When the gas-phase ion-pair formation e⁻ + Hf(CH2Ph)Cl3 → HfCl3⁻ + CH2Ph⁺ + e⁻ is calculated with PBE0-D3(BJ)//ωB97X-D3(BJ) (remark: not checked against measurements), the thermochemical threshold energy at 0 K is 9.00 eV. We ran ωB97M-V//ωB97X-D3(BJ) on dissociative electron capture by gaseous IrOBr4 to give IrOBr3⁻ and atomic bromine (remark: not checked against measurements) and found that its thermochemical threshold energy at 0 K is -2.94 eV. When the gas-phase ion-pair formation e⁻ + SbH2(SMe) → SbH2⁺ + SMe⁻ + e⁻ is calculated with ωB97M-V//ωB97X-D3(BJ) (remark: not checked against measurements), the thermochemical threshold energy at 0 K is 9.17 eV. We ran PBE0-D3(BJ)//ωB97X-D3(BJ) on the gas-phase dissociative ionization e⁻ + WF5(SMe) → WF5 + SMe⁺ + 2 e⁻ (remark: not checked against measurements) and found that its thermochemical threshold energy at 0 K is 11.45 eV. We ran PBE0-D3(BJ)//ωB97X-D3(BJ) on the gas-phase dissociative electron attachment e⁻ + PFBr2 → PBr2 + F⁻ (remark: not checked against measurements) and found that its thermochemical threshold energy at 0 K is 1.49 eV. When the gas-phase dissociative electron attachment e⁻ + SiEt2Cl → SiEt2⁻ + Cl is calculated with CCSD(T)//ωB97X-D3(BJ) (remark: not checked against measurements), the thermochemical threshold energy at 0 K is 3.19 eV. When the gas-phase dissociative electron attachment e⁻ + HfMeCl3 → HfCl3 + CH3⁻ is calculated with CCSD(T)//ωB97X-D3(BJ) (remark: not checked against measurements), the thermochemical threshold energy at 0 K is 3.28 eV. We ran B2GP-PLYP-D3(BJ)//ωB97X-D3(BJ) on the gas-phase dissociative electron attachment e⁻ + MnCp(NH2) → Mn(NH2)⁻ + Cp (remark: not checked against measurements) and found that its thermochemical threshold energy at 0 K is 2.59 eV. We ran r2SCAN-D4//ωB97X-D3(BJ) on dissociative attachment (e + WF → W + F⁻, gas phase) (remark: not checked against measurements; a ground state's spin is unsure) and found that its thermochemical threshold energy at 0 K is 2.14 eV. When the gas-phase dissociative ionization e⁻ + SiCl(NMe2)2 → Si(NMe2)2 + Cl⁺ + 2 e⁻ is calculated with B2GP-PLYP-D3(BJ)//ωB97X-D3(BJ) (remark: not checked against measurements), the thermochemical threshold energy at 0 K is 15.78 eV. When the gas-phase dissociative electron attachment e⁻ + CHF2CF2 → CHF2⁻ + CF2 (parent molecule: 1,1,2,2-tetrafluoroethyl radical) is calculated with B2GP-PLYP-D3(BJ)//ωB97X-D3(BJ) (remark: not checked against measurements), the thermochemical threshold energy at 0 K is 1.74 eV. When dissociative ionization of gaseous CF3CH2CHF2 by electron impact to give rearranged CHF2CHCF3⁺, neutral H and 2 outgoing electrons (parent molecule: 1,1,1,3,3-pentafluoropropane) is calculated with PBE0-D3(BJ)//ωB97X-D3(BJ), the thermochemical threshold energy at 0 K is 13.37 eV. We ran r2SCAN-D4//ωB97X-D3(BJ) on the process e⁻ + CoO(OH) → CoO + OH⁻ (dissociative attachment, gas phase) (remark: not checked against measurements) and found that its thermochemical threshold energy at 0 K is 2.42 eV. We ran ωB97M-V//ωB97X-D3(BJ) on the gas-phase dissociative ionization e⁻ + B(CH2Ph)Cl2 → B(CH2Ph)Cl + Cl⁺ + 2 e⁻ (remark: not checked against measurements) and found that its thermochemical threshold energy at 0 K is 18.28 eV. When the gas-phase dissociative ionization e⁻ + MgH(NEtMe) → Mg(NEtMe) + H⁺ + 2 e⁻ is calculated with ωB97M-V//ωB97X-D3(BJ) (remark: not checked against measurements), the thermochemical threshold energy at 0 K is 16.56 eV. We ran r2SCAN-D4//ωB97X-D3(BJ) on the reaction TaH2Cl3(g) + e⁻ → TaH2Cl2(g) + Cl⁻(g) (remark: not checked against measurements) and found that its thermochemical threshold energy at 0 K is 0.76 eV. We ran ωB97M-V//ωB97X-D3(BJ) on ion-pair production in the gas phase (e + C5F12 → CF3CF2CF2CF2CF2⁺ + F⁻ + e) (parent molecule: perfluoropentane) (remark: not checked against measurements) and found that its thermochemical threshold energy at 0 K is 10.75 eV. When the gas-phase ion-pair formation e⁻ + SeMeCl → SeMe⁺ + Cl⁻ + e⁻ is calculated with ωB97M-V//ωB97X-D3(BJ) (remark: not checked against measurements), the thermochemical threshold energy at 0 K is 7.87 eV. When dissociative electron capture by gaseous WF4Cl2 to give WF3Cl2⁻ and atomic fluorine is calculated with ωB97M-V//ωB97X-D3(BJ) (remark: not checked against measurements), the thermochemical threshold energy at 0 K is 1.14 eV. We ran r2SCAN-D4//ωB97X-D3(BJ) on the gas-phase dissociative ionization e⁻ + EtNH2 → CH3CHNH2⁺ + H + 2 e⁻ (parent molecule: ethylamine) and found that its thermochemical threshold energy at 0 K is 9.43 eV. We ran CCSD(T)//ωB97X-D3(BJ) on the gas-phase dissociative electron attachment e⁻ + Ni(PMe3) → Ni⁻ + PMe3 (remark: not checked against measurements; some of this molecule's thresholds have a large triples correction; a ground state's spin is unsure) and found that its thermochemical threshold energy at 0 K is 0.60 eV. When the gas-phase dissociative electron attachment e⁻ + BMe(NH2)2 → BMe(NH2)⁻ + NH2 is calculated with CCSD(T)//ωB97X-D3(BJ) (remark: not checked against measurements), the thermochemical threshold energy at 0 K is 5.31 eV. When the gas-phase ion-pair formation e⁻ + InMe(OH)2 → InMe(OH)⁺ + OH⁻ + e⁻ is calculated with ωB97M-V//ωB97X-D3(BJ) (remark: not checked against measurements), the thermochemical threshold energy at 0 K is 8.69 eV. We ran r2SCAN-D4//ωB97X-D3(BJ) on the gas-phase EI fragmentation SnF(OH) + e⁻ → [Sn(OH)]⁺ + F + 2e⁻ (remark: not checked against measurements) and found that its thermochemical threshold energy at 0 K is 12.13 eV.